First-principles data

Calculations on the initial uptake of (cyclopentadienyl)tris(dimethylamido)hafnium after the inhibitor pyrrole (100 Pa; a layer with a one-molecule gap in each cell wherever it stays) on bare tungsten(110) versus amorphous SiO2, OH coverage 4.1 nm⁻² (10 Pa precursor partial pressure) with transition-state theory on rev-vdW-DF2//r2SCAN+rVV10 (no better than guessing on published processes) (remark: this method missed its lab check on sticking probabilities; first steps on ideal surfaces, not a film's selectivity; one patch of a glass that a learned potential made; the slab has a lower form; this approach missed its lab check on selectivity; uptake on SiO2 is rough; uptake on W(110) is rough) yield a log10 of the uptake rate on W(110) over that on SiO2 (150 °C) of -8.3, a log10 of the uptake rate on W(110) over that on SiO2 (250 °C) of -8.8 and a log10 of the uptake rate on W(110) over that on SiO2 (350 °C) of -9.1.